{"compound": "LaHf2Ir2(100) surface", "space_group": "I4/mmm", "system": "8.9 Å film", "method": "HSE", "remark": "doubtful: it includes the strain energy of another functional's geometry", "surface energy [J/m²]": 1.70}
{"compound": "CsKPt2O4(010) surface", "space_group": "Amm2", "system": "12.7 Å film", "method": "MACE-MPA-0 (machine-learned potential)", "surface energy [J/m²]": 0.15}
{"compound": "orthorhombic dimolybdenum carbide(110) surface", "system": "11.1 Å film", "method": "r²SCAN", "surface energy [J/m²]": 2.99}
{"compound": "AgCu3Al2(11-20) surface", "space_group": "P3m1", "system": "4.1 Å film", "method": "GGA-PBEsol", "surface energy [J/m²]": 1.45}
{"compound": "MgZnS2(010) surface", "space_group": "Pnma", "system": "3.7 Å film", "method": "LDA", "remark": "doubtful: it includes the strain energy of another functional's geometry", "surface energy [J/m²]": 0.64}
{"compound": "MgCd2SSe2", "space_group": "Cmc21", "system": "(100) surface, 6.3 Å film", "method": "MACE-MPA-0+D3(BJ) (machine-learned potential)", "surface energy [J/m²]": 0.47}
{"compound": "ZrAgAl(11-20) surface", "space_group": "P-6m2", "system": "9.0 Å film", "method": "r²SCAN", "surface energy [J/m²]": 1.70}
{"compound": "CrRh2(001) surface", "space_group": "Cmcm", "system": "10.5 Å film", "method": "r²SCAN", "surface energy [J/m²]": 2.50}